We ran LAK + Boltzmann transport with a constant mean free path on LuPd2Ge (Pnma) (r2SCAN structure, axes c < b < a) (remark: the same calculation in r2SCAN missed its lab check) and found that its apparent charge-carrier density from the modulus of the mean Hall constant at 295 K is 1.33 ×10²² cm⁻³ and its ratio of Hall mobility to mean free path (in nm) at 295 K is 1.44 cm²/Vs.

We ran r2SCAN on the •Ge≡Ge3 defect near the Al2O3/Ge(001) interface (0.7 Å into the Ge from interface 1, the upper (001) face of Ge against Al2O3, total charge +1, reaction: among the atoms of Ge-H + H in a bond of the channel, a step that breaks Ge-Ge, Ge-H, Ge-O and Ge-H and forms Ge-Ge, Ge-O and O-H) (remark: one path at one site in one model; a more direct path may be much lower; more than one step, with one saddle converged; not checked against measurements) and found that its reverse activation energy is 1.73 eV.